Calculated properties

ordered Ga0.2In0.8As0.6Sb0.4 (R3m); PBEsol; lowest ω_opt(Γ) (< 0 if imaginary): 26.57 1/cm
VTl2F4 (I4/mmm), +2.4% biaxial strain parallel to (001), zero out-of-plane strain; r2SCAN; lowest ω_opt(Γ) (< 0 if imaginary): 20.33 1/cm
TaPtAl (Imma); r2SCAN; lowest ω_opt(Γ) (< 0 if imaginary): 60.15 1/cm
Pt6AgSb (Fm-3m), on the lattice of Pt6CuSb; r2SCAN; lowest ω_opt(Γ) (< 0 if imaginary): 30.13 1/cm
TiWCrC3 (P3m1), on the lattice of TiWTaC3; SevenNet-l3i5 (machine-learned potential); lowest ω_opt(Γ) (< 0 if imaginary): -45.55 1/cm
Ga2Al2N3P (Cm); PBEsol; lowest ω_opt(Γ) (< 0 if imaginary): 128.4 1/cm
Fe3Ni2 (C2/m); EAM (force field); lowest ω_opt(Γ) (< 0 if imaginary): 93.84 1/cm
Ba3Y (P-6m2); PBEsol; lowest ω_opt(Γ) (< 0 if imaginary): 25.17 1/cm; phonon contribution to the basal-plane electrical resistivity at 300 K: 89.16 μΩ cm; ρph(300 K) along c: 141.6 μΩ cm; electron-phonon coupling parameter: 0.454; mean free path le of conduction electrons at 300 K: 2.859 nm
Ba4SbBiO (I4mm); r2SCAN; lowest ω_opt(Γ) (< 0 if imaginary): 47.29 1/cm
K2HfTeO6 (Fm-3m); r2SCAN; lowest ω_opt(Γ) (< 0 if imaginary): 146.3 1/cm; average high-frequency dielectric constant: 3.853; direction-averaged n(0): 1.963; birefringence n∥ − n⊥ relative to the optic axis: 0.000
MgCdHgSe3 (P-4m2); PET-OMAD-S (machine-learned potential); lowest ω_opt(Γ) (< 0 if imaginary): 20.05 1/cm; orientation-averaged phonon thermal conductivity at 300 K: 1.100 W m-1 K-1; in-plane (⊥ c) lattice thermal conductivity at 300 K: 1.266 W m-1 K-1; c-axis component of the lattice thermal conductivity tensor at 300 K: 0.768 W m-1 K-1; average lattice thermal conductivity of the isotopically pure crystal at 300 K: 1.111 W m-1 K-1
InGa6P7 (R3m), -2% equibiaxial strain in (0001); HSE06; lowest ω_opt(Γ) (< 0 if imaginary): 41.98 1/cm
AsSI (C2/m); rVV10; lowest ω_opt(Γ) (< 0 if imaginary): -61.52 1/cm
La7In (Fm-3m), +4.5% uniaxial strain along [110], other dimensions held; HISS; lowest ω_opt(Γ) (< 0 if imaginary): -41.58 1/cm
Mn2B2Si (Cmmm), -0.8% equibiaxial strain in (001); r2SCAN; lowest ω_opt(Γ) (< 0 if imaginary): 189.2 1/cm
Sn3Si2Ge (Imm2), -0.5% equibiaxial strain in (001); LDA; lowest ω_opt(Γ) (< 0 if imaginary): 63.43 1/cm